First-principles data

| formula | symmetry | case | theory | remark | result |
|---|---|---|---|---|---|
| the third intermediate in the aqueous cleavage of the Si-O bond of Si(OH)3-OH by H2PO4⁻ | - | 3 further explicit waters, etchant at 1 mol/L, associative path; at this point: adduct | B3LYP-D4/C-PCM | - | r(Si–O_leaving) 1.970 angstrom |
| zircon-type hafnium silicate | - | complex of antisite Si on the Hf sublattice and Ti incorporated on the Hf sublattice, charge -1, spin 1/2, about Cs symmetry, nucleus: Si with 4 O at 1.63 to 1.65 Å, 3.12 Å from the atom with the most spin | PBEsol on HSE06 geometries | - | Voronoi spin population of the atom 0.002 electrons |
| non-crystalline In–Ga–Zn oxide with [In]:[Ga]:[Zn] = 1:4:1 | - | Zn atom (neighbours O at 1.93, 1.99, 2.14 and 2.32 Å; H at 1.65 Å; nearest metal Zn at 2.65 Å; 1.65 Å from the defect) at interstitial H (charge -1; as H on metal; nearest metals Zn at 1.7 Å, Zn at 1.7 Å, Ga at 2.6 Å, Ga at 3.1 Å and In at 3.3 Å) | DFT-r2SCAN | such values missed their lab check; a learned potential made the glass; usually not the lowest form at this charge | ⁶⁷Zn quadrupole coupling C_Q (eQV_zz/h) 24.4 MHz; EFG tensor asymmetry 0.24 |
| RhCl(PF3)2* → RhCl(PF3)* + PF3* on Rh(211) precovered with 4.5 Si atoms/nm² | - | surface cell area 1.78 nm² | harmonic transition-state theory on rev-vdW-DF2 | this method missed its lab check on clean surfaces' barriers; a bond is so stretched that an adsorbate may be little more than its pieces; it may split as it lands; no saddle, as the path falls straight to the products; may be too fast, as any rise to the separated fragments isn't counted; further bonds break past the saddle | log10 kf(200 °C) in s⁻¹ 12.5; log10 kf(300 °C) in s⁻¹ 12.5; log10 kf(400 °C) in s⁻¹ 12.5 |
| diamond cubic Si | Fd-3m | As on Si's site next to S on Si's site, charge 0, spin 1/2, about Cs symmetry, nucleus: Si with 4 Si at 2.35 to 2.36 Å, 3.84 Å from the atom with the most spin, mean of 2 alike | DFT-HSE06 | the cell is far too small for this state; the isotropic part lacks core polarization | isotropic HFCC of ²⁹Si -19.7 MHz; ²⁹Si dipolar hyperfine coupling T (A∥ = a_iso + 2T) -0.67 MHz |
| Si(CH3)4 + CH3 → Si(CH2)(CH3)3 + CH4 (abstraction, gas phase) | - | - | ωB97M-V//ωB97X-D3(BJ) | this method missed its lab check on activation energies | enthalpy of activation at 298 K (doublet pathway, from separated reactants) 51.4 kJ mol⁻¹ |
| Pd2Si (palladium silicide) | P-62m | Ni diffusion via vacancies, on the Pd sublattice, in a pair with one Pd vacancy | DFT-r2SCAN | - | Bader charge on Ni at the saddle point -0.04 e; m_Ni at the TS 0 Bohr magnetons; saddle-point relaxation volume -0.9 Å^3; minimum Ni-Si distance at the transition state 2.35 angstrom; minimum Ni-Pd distance at the transition state 2.67 angstrom |
| Si–O bond scission in Si(CH3)(OH)2-OSiH3, a molecular model of low-k organosilicate glass, via acidic hydrolysis with H3O⁺ in water | - | explicit solvation by 4 further H2O, 1 mol dm⁻³ etchant, by an associative mechanism | r2SCAN-D4/SMD//B3LYP-D4 | this method missed its lab check; probably too high, as the hydronium must stay beside the bond | overall free-energy barrier ΔG‡ (25 °C, largest climb from the reactants or any earlier minimum) 79.0 kJ mol⁻¹; decadic logarithm of the Eyring–Polanyi rate per bond in s⁻¹ at 25 °C with etchant at 1 mol dm⁻³ -1.0 |
| sapphire (aluminum oxide) | - | Mo incorporated on the Al sublattice, net magnetization 2 μB (q = -1), 1 μB (q = -2) | DFT-HSE06 | such energies were too low in their lab check | E_abs for electron photoemission to the conduction band from q = -2 (vertical) 1.52 eV; vertical luminescence energy for valence-band hole capture, initial defect charge -2 6.60 eV |
| C (carbon) | Fd-3m | Mg–vacancy pair, charge -3, spin 1/2, about Ci symmetry, nucleus: C with 4 C at 1.53 to 1.55 Å, 3.86 Å from the atom with the most spin, mean of 2 alike | r2SCAN on HSE06 geometries | in a test radical the isotropic part was over 25% off the all-electron value | carbon-13 contact hyperfine coupling 7.86 MHz; dipolar part of the ¹³C hyperfine interaction, (A∥ − A_iso)/2 1.54 MHz |
| hydroxylated m-HfO2(-111) (2.3 terminal OH and 2.3 μ-OH per nm²) | - | gain peak (mostly the antisymmetric stretch of H bonded to Hf and Si; the lower in wavenumber of 2 such) in the infrared difference spectrum (after less before, reacting groups only, field normal to the surface, 20 cm-1 line width) of the step O-H* + SiH3(NSi2H6) → O-SiH3* + disilazane, cell area 1.3 nm² | r2SCAN+rVV10 | such values missed their lab check in r2SCAN+rVV10; the product may have lower forms | harmonic vibrational frequency 1482 1/cm |
| rutile GeO2 (P42/mnm) doped with W on 6.25% of the Ge sites (2.2×10²¹ cm⁻³) | - | q = 0 dopants in a periodic supercell, undoped-host r2SCAN lattice parameters, site symmetry D2h, scalar-relativistic | TASK on r2SCAN geometries | not checked against measurements; another form is close in energy, and other methods may prefer it | calculated mean energy of the lowest majority-channel W d in-gap level relative to the valence band top 1.99 eV; calculated bottom of the lowest majority-spin W d level in the gap (above the valence band edge) 1.89 eV; calculated upper edge of the lowest majority-spin W d impurity band in the gap above the valence band edge 2.06 eV; filling of the lowest in-gap W d level (majority spin) 100 %; share on W of the lowest majority-spin W d level in the gap 78 % |